When the (010) surface of Au3Sb2 (space group Pbam) (4.2 Å film) is calculated with r²SCAN (remark: doubtful), the DOS near E_F (about ±0.2 eV) is 0.315 states/eV per atom.
We ran PBEsol on a thin film exposing the (100) face of Fe-Pt-Ni compound Fe2Pt2Ni5 (thickness: approx. 12 Å, indexing: ordered cell, substitution: Co for outermost Ni) and found that its DOS near E_F (about ±0.2 eV) is 1.050 states/eV per atom, its spin polarization P close to the Fermi level is -65.80 % and its maximum spin magnetic moment on a single atom is 2.782 μ_B.
We ran BLYP on the (001) surface of TaAsTe (space group Immm) (6.4 Å film) (remark: doubtful) and found that its DOS near E_F (about ±0.2 eV) is 0.614 states/eV per atom.
When the (11-20) surface of Ru-Co-Ni compound Ru2Co3Ni (space group P3m1) (7.8 Å thick film) is calculated with HSE06 (remark: doubtful: the cells may be in different spin or electronic states, so their differences needn't come from the stated change), the DOS near E_F (about ±0.2 eV) is 0.382 states/eV per atom and the spin polarization P close to the Fermi level is 4.73 %.